Calculated properties

Formula; Space group; Case; Functional; Result
Co4LuY3; Cm, no. 8; at 5 GPa; DFT (PBEsol); average DOS within approximately ±0.2 eV of the Fermi level 0.834 states/eV per atom
AuBaCu; P-6m2, no. 187; -; DFT-LDA; "average DOS within approximately ±0.2 eV of the Fermi level 0.421 states/eV per atom; mean Fermi speed 5.334 10⁵ m/s"
ZnCuTeF; P4/nmm; -; r2SCAN meta-GGA; average DOS within approximately ±0.2 eV of the Fermi level 0.279 states/eV per atom
AgNi4; R-3m, no. 166; lattice parameters set to Pd4Ag values; r2SCAN meta-GGA; "average DOS within approximately ±0.2 eV of the Fermi level 0.783 states/eV per atom; spin polarisation in the vicinity of the Fermi level -60.87 %; maximum local spin moment 0.973 Bohr magnetons"
Ga3Y; Pm-3m, no. 221; -; HSEsol; "average DOS within approximately ±0.2 eV of the Fermi level 0.369 states/eV per atom; mean Fermi speed 7.838 10⁵ m/s"
Pd3S2Se3Te; P3m1, no. 156; -; LDA (VWN); average DOS within approximately ±0.2 eV of the Fermi level 0.461 states/eV per atom
B2Ni2Ti; I4/mmm, no. 139; -; PBEsol+SOC; average DOS within approximately ±0.2 eV of the Fermi level 0.574 states/eV per atom
Ag5Pt2; C2/m, no. 12; -; r²SCAN+rVV10; average DOS within approximately ±0.2 eV of the Fermi level 0.296 states/eV per atom